Simulation summary

Q: What does r2SCAN+rVV10 give for a surface Mg atom (bonded to 5 O, and to O of the adsorbate; level with the adsorbate-free surface's top heavy atom; one of 2 alike) beside intact adsorbed CoCp(CO)2 on pristine MgO (100) facet (adsorption density 0.71 nm⁻²)?
A: The shortest Mg–O bond length is 2.10 Å, the largest bonded Mg–O distance is 2.12 Å and the Mg–O bond length to the adsorbate is 2.46 Å.